Formula; Symmetry; Case; Functional; Result
Sc3Rh4Hg2H; I4/mmm, no. 139; -; DFT-r2SCAN; "density 9.87 g/cm³; energy above competing phases 73 meV/atom; cohesive energy 4.36 eV/atom; states at Fermi level 0.38 per eV per atom"
Mg(OH)F; Pnma, no. 62; -; DFT-r2SCAN; net magnetic moment 0.00 μB per atom
Hf3Si4AsTe; Cmcm; -; DFT-r2SCAN; "mean surface energy of the equilibrium shape 0.69 J/m²; share of the equilibrium shape on its main form of face 66 %; flatness of the equilibrium shape 3.86; elongation of the equilibrium shape 1.05; sphericity of the equilibrium shape 0.68; formation energy of a 5 nm particle -0.542 eV per atom"
Ni3SiTe5; P31m, no. 157; -; DFT (LDA); formation energy -0.19 eV per atom
CsAsF6; R-3, no. 148; -; G0W0@r2SCAN (with r2SCAN's spin-orbit coupling added); "calculated least direct gap by G0W0 with spin-orbit coupling 11.28 eV; calculated excess of the least direct gap over the band gap by G0W0 with spin-orbit coupling 0.03 eV"
L12 Ni3Cu; -; (111) surface plane; DFT-r2SCAN; adsorption energy of F by r2SCAN -0.50 eV
Pb2HfO4; P42/mbc; -; DFT-r2SCAN; "mean surface energy of the equilibrium shape 0.47 J/m²; share of the equilibrium shape on its main form of face 49 %; flatness of the equilibrium shape 1; elongation of the equilibrium shape 2.54; sphericity of the equilibrium shape 0.84; formation energy of a 5 nm particle -2.251 eV per atom"
Li2Cu2Mg2PH4Cl9; P1, no. 1; -; DFT-r2SCAN; volume 18.7 Å³ per atom
Tl2HfO3; Pnma, no. 62; -; DFT-r2SCAN; volume 17.8 Å³ per atom
CrOF; P-3, no. 147; scheme: MBD-FI, parts: layers; HSE06+MBD-FI (on r2SCAN+U+rVV10's structures, with its gain from restacking); exfoliation energy in HSE06+MBD-FI 16.6 meV/Å²
Tl4PbTe3; I4/mcm, no. 140; -; r2SCAN+rVV10; bulk modulus 33 GPa
Sr7SnN6; Pbcn; -; DFT-r2SCAN; volume 19.7 Å³ per atom
BeSi2CN2; Cmc21, no. 36; -; DFT-HSE06; calculated band gap 3.99 eV
Cu3Se2S; P63/mmc; -; r2SCAN+rVV10; "density 5.73 g/cm³; energy above competing phases -4 meV/atom; cohesive energy 3.70 eV/atom; states at Fermi level 0.30 per eV per atom"
NiIrGe2; Pmn21, no. 31; (011) surface plane, treated as non-magnetic; DFT-r2SCAN; surface energy 1.72 J/m²
SrCe6O12; R-3, no. 148; -; DFT-r2SCAN; volume 15.4 Å³ per atom
KBiS2; C2/c, no. 15; -; DFT-PBEsol; static permittivity that screens a point charge 14.2
AlSbI4Br2; P-1, no. 2; -; r2SCAN+rVV10; net magnetic moment 0.00 μB per atom
Sr2VO3N; P21/c, no. 14; -; DFT-r2SCAN; volume 15.2 Å³ per atom
KScTe2; I4/mcm, no. 140; -; DFT-HSE06; calculated band gap 2.09 eV
LiBa3LuSi2N6; Cc, no. 9; -; r2SCANh; "calculated least direct gap 2.95 eV; calculated band gap with spin-orbit coupling 2.94 eV; density 5.66 g/cm³; energy above competing phases 76 meV/atom"
Hf2Pd5Au; P4/mmm; -; DFT-r2SCAN; calculated band gap 0.00 eV
TlTaWMoSe6; P-6, no. 174; (0001) surface plane; HSE06, as a correction to r2SCAN+rVV10; "ionisation energy by HSE06 at the most stable face 3.82 eV; electron affinity by HSE06 2.54 eV"
Y11Ge10; I4/mmm, no. 139; -; DFT-r2SCAN; "shear modulus 47 GPa; Young's modulus 118 GPa"
La3Rh3Si2; Pnma, no. 62; -; DFT-r2SCAN; volume 21.8 Å³ per atom
Hf4Ge5Se5; I4mm, no. 107; (001) surface plane; r2SCAN+rVV10; surface energy 0.19 J/m²
ZrIr; P21/m; (110) surface; DFT-r2SCAN; work function 4.20 eV
SiTe2; I-42d; -; DD-RSH-CAM with spin-orbit coupling; calculated band gap 1.51 eV
Cs2Sc4O7; P-31m, no. 162; -; r2SCAN+rVV10; formation energy -3.29 eV per atom
Cs3BC7; R-3m, no. 166; -; r2SCAN+rVV10; "density 2.40 g/cm³; energy above competing phases 32 meV/atom; cohesive energy 5.80 eV/atom; states at Fermi level 0.28 per eV per atom"
InAlO3; R-3, no. 148; (0001) surface plane, slab: large; the study of adsorption in HSE06+D4 (starting from r2SCAN's structures); adsorption energy of OH by HSE06+D4 1.74 eV
AgZnGaS3; Cm, no. 8; -; DFT-HSE06; calculated least direct gap 2.03 eV